At the B2GP-PLYP-D3(BJ)//ωB97X-D3(BJ) level, hmds⁻ formation by dissociative electron attachment to gas-phase MoCl5(hmds), with neutral MoCl5 as co-fragment (hmds: bis(trimethylsilyl)amido) (remark: not checked against measurements) shows a thermodynamic threshold (T = 0 K) of -0.46 eV.
According to PBE0-D3(BJ)/SMD//B3LYP-D4, the aqueous cleavage of the Si-O bond of Si(CH=CH2)(CH3)2-OSiH3 (a cluster model of a silylated oxide or low-k film) by OH⁻ (with 3 extra explicit water molecules and 1 M etchant, via an associative route) (remark: this method missed its lab check) has a Gibbs energy of activation at 25 °C taken as the largest increase from the reactants or any preceding minimum of 69.4 kJ/mol and a log₁₀(k_TST/s⁻¹) per bond (25 °C, [etchant] = 1 M) of 0.6.
According to RPBE-D3(0) on r2SCAN+rVV10 geometries, one Cl atom on free-standing graphene with a divacancy whose 4 rim atoms are replaced by N and O in turn (remark: r2SCAN+rVV10 missed the one such barrier measured; bonds of the sheet break open; partly strain, at r2SCAN+rVV10's lattice constant) has an E(TS) − E(sheet) − E(free atom) for passage through the sheet of 0.96 eV, a transition-state energy for passing through the sheet, relative to ½ Cl2 of 2.26 eV and a saddle-point energy for passage through the sheet, relative to the pristine-sheet adatom of 1.95 eV.
At the r2SCAN-D4//ωB97X-D3(BJ) level, the gas-phase formation of InH3 and SiH3F from InH2F and SiH4 via ligand exchange (remark: not checked against measurements) shows a reaction enthalpy ΔHr (298 K) of -41.2 kJ/mol.
At the transition-state theory on r2SCAN+rVV10 level, isolated Mg(ads) at step B (triangular microfacet) of Zn(0001) (remark: this method missed its lab check on barriers) shows a hopping rate per path along the step edge, at its foot, at 25 °C of 4e+09 s⁻¹, a hopping rate per path along the step edge, at its foot, at 100 °C of 1.5e+10 s⁻¹ and a hopping rate per path along the step edge, at its foot, at 250 °C of 7.1e+10 s⁻¹.
According to DD-r2SCAN, a Ti–vacancy defect pair (Ti_{Si}–Va_{N}) in β-silicon nitride (3-coordinate N site, mean N–Si bond length 1.73 Å, spin-only moments 0 μB (charge +3) and 1 μB (charge +2), charge +2 in a higher-lying local minimum) (remark: it has rearranged away from the named sites; one charge is never the lowest (negative U)) has a mass-weighted atomic displacement between the relaxed +3 and +2 charge states of 1.29 amu^½ Å and a maximum displacement of any atom between the q = +3 and q = +2 geometries of 0.13 Å.
At the HSE06 level, a Mg–vacancy defect pair (Mg_{Al}–Va_{Al}) in AlN (aluminum nitride) (charge 0, spin 1, about Cs symmetry, nucleus: Al with 4 N at 1.87 to 1.88 Å, 3.81 Å from the atom with the most spin, mean of 2 alike) (remark: the ground state is unsure; may be spin-contaminated) shows a ²⁷Al nuclear quadrupole coupling constant (NQCC) of 3.30 MHz, a ηQ of 0.68, a local spin population from Voronoi analysis of 0.001 electrons, a local s-channel spin population (PAW-sphere projection) of -0.003 electrons, an integrated p spin density inside the atomic PAW sphere of -0.005 electrons and a d-orbital spin population in the atom's PAW sphere of 0.005 electrons.
At the optB88-vdW//rev-vdW-DF2 level, OH adsorbed on the Rh(211) surface with 1.7 preadsorbed EtCp ligands per nm² (surface cell area 1.78 nm²) (remark: the same calculation in rev-vdW-DF2 missed its lab check on clean surfaces; the clean surface's cell may differ in width) shows an adsorption energy relative to that on the clean surface (positive = destabilized) of 0.00 eV.